AsPr$_4$S$_3$ [No. 221] by Meep, on r2SCAN => wire-grid polarizer extinction ratio at 365 nm 9.9 dB, transmission of the wire grid at 365 nm 74 %